According to LDA, Mo2NbSi4V3 (space group Amm2) (remark: doubtful: it includes the strain energy of another functional's geometry) has an E_mix (ref. Nb2MoSi2 and V2MoSi2, both P4/mbm) of 17.17 meV/atom.